DFT results

PBEsol+DMFT at 600 K with a fixed double counting, paramagnetic run on V2SbTe (Pmm2), double counting: fixed, kelvin: 600 finished: DMFT gap in the paramagnetic phase = 0.0 eV, largest long-time local moment (z component, paramagnetic DMFT) = 2.1 μ_B, largest equal-time local moment along one axis in DMFT = 2.68 μ_B
DFT (r2SCAN) run on Sr₂InTaO₆ (R3̄) finished: formation energy per atom = -3.0 eV/atom
r2SCAN+U run on CaCrRhO₄ (Imma) finished: formation energy per atom = -2.2 eV/atom
DFT (r2SCAN) run on Lu₂Rh₃Ge (Cmcm) finished: magnetic moment per atom = 0.0 μ_B/atom